With ωB97X-D3(BJ), we obtain for the transition state of the gas-phase protolysis SiHCl2I + HI → SiHClI2 + HCl (singlet path) a Si-Cl distance (breaking bond) of 2.35 Å, a Si-Cl Mayer bond order (breaking bond) of 0.65, a H-I distance (breaking bond) of 2.11 Å, a H-I Mayer bond order (breaking bond) of 0.28, a Si-I distance (forming bond) of 2.74 Å and a Si-I Mayer bond order (forming bond) of 0.72.
Calculations on the transition state of the gas-phase ligand exchange PtHCl(CO)2 + SiH4 → PtH2(CO)2 + SiH3Cl (singlet path, step 2 of 2) with ωB97X-D3(BJ) yield a Si-Cl distance (bond that the reaction forms) of 2.26 Å and a Si-Cl Mayer bond order (bond that the reaction forms) of 0.78.